Calculated properties

compound, symmetry, case, functional, theoretical lowest direct bandgap [eV], lab value
Si, -, -, DFT-HSE06, 3.319, "smallest direct gap = 3.4 eV (298 K, at Γ)"
InScYN3, I4mm, -, DFT (LDA), 0.546, -
KF, Fm-3m, -, DFT-HSE06, 8.313, "band gap = 11.0 eV (rock-salt, approximate)"
Y3C2I, P-3m1, "(11-20) surface, 7.5 Å film", DFT-r2SCAN, 0.793, -